{"compound": "InGaZnO4 in a low-density amorphous state at 5.53 g/cm³", "system": "Ga atom (bonded to 4 O; 3.43 Å from the defect) at an O vacancy with one H 2.7 Å away (charge -1; as H on metal; the missing O was bonded to 1 Ga and 2 Zn; the metals nearest to the vacant site are Ga at 1.4 Å, Zn at 1.8 Å, Ga at 2.9 Å, Zn at 3.4 Å and Ga at 3.7 Å)", "method": "DFT (r2SCAN)", "remark": "such values missed their lab check; a learned potential made the glass; metals trap two of the electrons, and in HSE06 such forms are almost never as stable as charge +1", "quadrupole coupling C_Q of ⁷¹Ga [MHz]": -16.4, "field-gradient asymmetry η": 0.11}
{"compound": "3-layer stack of α-In2Se3-type Ga2Se3 (fourfold side up) in AcBbA BaCcB CbAaC stacking", "system": "stacking order: bottom → top, anions: uppercase", "method": "DFT (LDA)", "remark": "not checked against measurements; rough, as the gap is nearly or fully closed", "spacing between the facing atomic planes of layers 1 and 2 (from the bottom) [Å]": 3.070, "spacing between the facing atomic planes of layers 2 and 3 (from the bottom) [Å]": 3.066}
{"compound": "amorphous indium gallium zinc oxide with an atomic ratio of In:Ga:Zn = 1:4:1", "system": "Ga atom (bonded to 4 O; 3.84 Å from the defect) at an O vacancy (charge 0; the missing O was bonded to 1 In and 3 Ga; nearest metals Ga at 1.5 Å, Ga at 2.0 Å, Ga at 2.4 Å, In at 2.5 Å and Ga at 3.2 Å)", "method": "HSE06 on r2SCAN geometries", "remark": "such values missed their lab check; a learned potential made the glass", "quadrupole coupling C_Q of ⁷¹Ga [MHz]": 14.2}
{"compound": "the aqueous cleavage of the Si-Si bond of SiH(SiH3)2-SiH3 (a cluster model of silicon) by HF2⁻", "system": "2 further explicit waters, etchant at 1 mol/L, associative path", "method": "DLPNO-CCSD(T)/CBS//B3LYP-D4 plus ωB97M-V/SMD solvation", "remark": "this method missed its lab check", "Gibbs energy of the reactant complex relative to the separated reactants (25 °C) [kJ/mol]": 32.4, "Gibbs energy of the first transition state relative to the separated reactants (Si-F forms, 25 °C) [kJ/mol]": 84.5, "Gibbs energy of the first intermediate relative to the separated reactants (adduct, 25 °C) [kJ/mol]": 76.5, "Gibbs energy of the second transition state relative to the separated reactants (Si-Si breaks, 25 °C) [kJ/mol]": 111.4, "Gibbs energy of the second intermediate relative to the separated reactants (with the bond broken and a new group on the center, 25 °C) [kJ/mol]": 116.5, "Gibbs energy of the third transition state relative to the separated reactants (H transfer, 25 °C) [kJ/mol]": 118.6}
{"compound": "monoclinic HfO2", "space_group": "P21/c", "system": "S replacing O next to C replacing O, charge +1, spin 1/2, on the O site with 3 Hf at a mean 2.08 Å and the O site with 3 Hf at a mean 2.08 Å, about C1 symmetry, nucleus: Hf with 6 O at 2.03 to 2.27 Å, 1 C at 2.25 Å and 1 S at 3.22 Å, 2.25 Å from the atom with the most spin", "method": "r2SCAN on HSE06 geometries", "remark": "the isotropic part lacks core polarization", "isotropic ¹⁷⁷Hf hyperfine coupling a [MHz]": 15.4, "axial ¹⁷⁷Hf hyperfine coupling b (A∥ = a + 2b) [MHz]": 3.06}
{"compound": "Zr monomer on Cu(100)", "method": "r2SCAN+rVV10", "remark": "this method missed its lab check on metal adatoms", "adsorption energy from the free atom (negative if bound) [eV]": -4.338}
{"compound": "Si3Ti5", "space_group": "P63/mcm", "system": "vacancy-assisted Ca migration, occupying the Ti lattice site, associated with a missing Ti atom", "method": "DFT (r2SCAN)", "remark": "not checked against measurements; an upper bound; activation energies built on it missed their lab check", "migration barrier (along [001]) [eV]": 2.93, "upper bound on the migration barrier (in all three dimensions) [eV]": 4.00, "top of the highest hop in which the guest moves (above the lowest guest-vacancy pair) [eV]": 1.22}
{"compound": "O loss from adsorbed HCOOH to give CHOH* and O* on Ir(211) after preadsorption of 1.6 C5H5 per nm²", "system": "in-plane cell area 1.82 nm²", "method": "harmonic transition-state theory on r2SCAN+rVV10//rev-vdW-DF2", "remark": "the same calculation in rev-vdW-DF2 missed its lab check on clean surfaces' barriers", "log10 of the forward rate constant in s⁻¹ (200 °C)": 5.2, "log10 of the forward rate constant in s⁻¹ (300 °C)": 6.4, "log10 of the forward rate constant in s⁻¹ (400 °C)": 7.3, "log10 of the backward rate constant in s⁻¹ (300 °C, per site at unit coverages)": 0.6}
{"compound": "Si2Ti", "space_group": "Fddd", "system": "palladium atoms randomly occupying titanium lattice sites, c = 11.9/100 per lattice site, or 36% relative to Ti sites only", "method": "DFT (PBEsol)", "density [g/cm³]": 4.98, "volume change from the perfect crystal with as many sites (uncertain by 0.5 points or more) [%]": 0.8}
{"compound": "zinc-blende AsGa", "system": "Se replacing As next to O replacing As, Q = +1, S = 1/2, point group ~Cs", "method": "r2SCAN on HSE06 geometries", "remark": "this charge is never the stable one", "net spin on all the As atoms [electrons]": 0.30, "net spin on all the Ga atoms [electrons]": 0.56, "net spin on all the O atoms [electrons]": 0.09, "net spin on all the Se atoms [electrons]": 0.05}
{"compound": "Pt2Al3", "space_group": "P-3m1", "system": "free-standing 1.17 nm thick (10-10) film, 10 atomic layers, both faces Al-terminated, 300 K, current along [1-210]", "method": "PBEsol on rescaled r2SCAN geometries", "remark": "not checked against measurements", "ballistic conductance per width [G₀/nm]": 5.29, "ballistic conductance per cross-sectional area [×10¹⁵ S/m²]": 0.352, "ratio to the bulk's ballistic conductance per area": 0.725, "ratio to the bulk's conductivity (at the same constant relaxation time)": 0.711}
{"compound": "(110) surface of silicon with every outermost atom terminated by a single hydrogen atom", "system": "etch step (*Si)(*SiH)2Si• + BCl3(g) → (*Si)(*SiH)2SiCl + BCl2(g) (the dangling bond taking Cl from BCl3), simulation cell of 1.25 nm²", "method": "r2SCAN+rVV10", "length of the new Si-Cl bond in the product [Å]": 2.09}
{"compound": "interstitial H in amorphous In-Y-O with an In/Y atomic ratio of 5/1", "system": "per-site values, averaged", "method": "hybrid DFT (HSE06)", "remark": "a learned potential made the glass; not checked against measurements; some of its traps are shallow in r2SCAN, and may ionise in a larger cell", "energy as a hydroxyl beside two trapped electrons less that as a hydride (charge -1) [eV]": -0.44}
{"compound": "protonolysis reaction W(CH3)6(g) + HCl(g) → W(CH3)5Cl(g) + CH4(g)", "method": "transition-state theory with Eckart tunneling on ωB97M-V//ωB97X-D3(BJ)", "remark": "this method missed its lab check on rates", "log10 of the rate constant in cm³ molecule⁻¹ s⁻¹ (100 °C, high-pressure limit)": -19.1, "log10 of the rate constant in cm³ molecule⁻¹ s⁻¹ (200 °C, high-pressure limit)": -18.0, "log10 of the rate constant in cm³ molecule⁻¹ s⁻¹ (300 °C, high-pressure limit)": -17.3, "log10 of the rate constant in cm³ molecule⁻¹ s⁻¹ (400 °C, high-pressure limit)": -16.7}
{"compound": "wurtzite AlN", "system": "Ti replacing Al next to Hf replacing Al, charge -1, spin 3/2, about C1 symmetry, nucleus: Al with 4 N at 1.82 to 1.91 Å, 3.18 Å from the atom with the most spin", "method": "r2SCAN on HSE06 geometries", "remark": "the ground state is unsure", "quadrupole coupling eQVzz/h of ²⁷Al [MHz]": -4.32, "net spin on the atom (in its Voronoi cell) [electrons]": 0.013}
{"compound": "Si2Ta", "space_group": "P6222", "system": "C bound to the Ta vacancy, C adjacent to 4 Si", "method": "DFT (r2SCAN)", "shortest C-Si distance [Å]": 1.86, "distance of C from the nearest ideal Ta site (a vacated one) [Å]": 1.25}